Calculated properties

crystal	symmetry	system	theory	remark	top zone-centre optical mode [cm-1]
ordered Mg0.5Zn0.5Se	P3m1, #156	-	PET-MAD-S 1.6 (machine-learned potential)	without LO-TO splitting	294
ruthenium diarsenide (RuAs2)	Pnnm, #58	lattice fixed to that of RuP2	r²SCAN	without LO-TO splitting	385
ordered Hg0.75Zn0.25Te	P-4m2, #115	under biaxial strain of +1.2% in the (001) plane	Stillinger-Weber (force field)	without LO-TO splitting	254
SrAl2TiO6	R32	-	rigid-ion Morse (force field)	without LO-TO splitting	868
Ru2W	P-3m1, #164	-	GGA-PBE	without LO-TO splitting	208
ordered W0.5Mo0.5O3	P21, #4	under biaxial strain of +0.8% in the (001) plane	GGA-PBEsol	without LO-TO splitting	1012
ordered Ga0.5Al0.5As0.5Sb0.5	R3m, #160	(10-10)-plane biaxial strain: +2%, cell clamped out of plane	GGA-PBEsol	without LO-TO splitting	311
ordered Hf0.25Zr0.25Ti0.5Si2	Amm2, #38	-	GGA-PBEsol	without LO-TO splitting	454
alpha-LiAlO2	R-3m	+0.5% biaxial strain in the (0001) plane	PET-OMat-S (machine-learned potential)	without LO-TO splitting	692
ordered W0.5Mo0.5	Cmmm, #65	(100)-plane biaxial strain: +2%, cell clamped out of plane	PET-OMat-S (machine-learned potential)	without LO-TO splitting	214
Hf2PbBaO6	P4/mmm, #123	-	MACE-MPA-0 (machine-learned potential)	without LO-TO splitting	737
SnAuCdLi	F-43m, #216	-	PET-OMat-S (machine-learned potential)	without LO-TO splitting	226
Ga3Al3As5Sb	P3m1	-1% biaxial strain in the (0001) plane	r²SCAN	without LO-TO splitting	384
Ni8PdPtFe2	P2/m, #10	-	EAM (force field)	without LO-TO splitting	300
AgRbBr2	P-3m1, #164	-	SevenNet-l3i5 (machine-learned potential)	without LO-TO splitting	112
AuCu3-type Sn3Y	-	-3.6% axial strain in the [111] direction	GGA-PBE	without LO-TO splitting	156